DFT results

Within r²SCAN, an Ag substitutional on Pt (site 2 of 4) in Ti₂Pt₉Pd in P4/mmm, no. 123 (site fraction 1/18) is found to have a substitution energy of 1.01 eV.
An As substitutional on S (site 1 of 3) in β-In₂S₃ (site fraction 1/24) was studied in GGA-PBEsol, where its substitution energy equals 2.17 eV.
Within r²SCAN+rVV10, a Sb substitutional on S (site 1 of 3) in La₃NiInS₇ in P6₃, no. 173 (site fraction 1/14) (remark: not the ground state) is found to have a substitution energy of 4.42 eV.
Within BEEF-vdW, Si substituting for In in Ag5ZnIn in P4/mmm (1 in 4) (remark: doubtful: it includes the strain energy of another functional's geometry) is found to have a substitution energy of 1.00 eV.